Computed values

| Formula | Space group | Case | Theory | Remark | Average electron effective mass [m0] |
|---|---|---|---|---|---|
| hexagonal BN | - | ε_[1-100] = +1.6%, uniaxial | GFN1-xTB (tight binding) | - | 0.72 |
| ScTeCl | - | nanosheet, uniaxial ε = -2% along the shortest lattice translation | r²SCAN+rVV10 | - | 0.90 |
| ScTaO₄ | Pbcn | - | GGA-PBE | - | 0.98 |
| LiMnO₂ | Fddd | - | GGA-PBEsol | doubtful | 1.73 |
| Cs₄BiNbCl₁₂ | P-3m1 | - | GGA-PBE | doubtful | 4.48 |
| InGaAlP3 | Imm2 | - | DFT-LDA | doubtful | 0.36 |
| SnCdO2 | P4mm | on the lattice of SnZnO2 | PBE+D3 | - | 0.36 |
| Ge₄SSe₂Te | Pm | ε_[010] = -1%, uniaxial | rev-vdW-DF2 | - | 0.25 |
| monoclinic GaAlO₃ | C2/m | (001)-plane biaxial strain: -3% | GGA-PBEsol | - | 0.32 |
| Ge3Si3N8 | Pm | -2% biaxial strain in the (001) plane | PBE+D3(BJ) | - | 0.38 |
| K₄LiInF₈ | C2/m | - | GGA-PBE | - | 0.86 |
| ZrSiC₂ | P3m1 | - | GGA-PBEsol | doubtful | 0.79 |
| MgLa₂TiO₆ | P4/mmm | - | TPSS | doubtful | 0.63 |
| matlockite-type SrFBr | P4/nmm | - | r²SCAN | - | 0.52 |
| GeSi₃ | P-3m1 | - | GGA-PBE | - | 0.30 |
| Cs₂NaAuCl₆ | I4/mmm | (110)-plane biaxial strain: +1.2% | PBE+D3(BJ) | - | 1.55 |